## β-trisilicon tetranitride, defect pair of O in an interstitial position and O in an interstitial position, most stable configuration of each charge state
HSE06 results
remark: not checked against measurements
relaxation volume (charge 0): 12.7 Å³
slope of the formation energy with tensile biaxial strain in the (001) plane (charge 0): -278 meV/%
slope of the formation energy with tensile strain under uniaxial stress along [100] (charge 0, minimum over orientations): -120 meV/%
slope of the formation energy with tensile strain under uniaxial stress along [100] (charge 0, maximum over orientations): -20 meV/%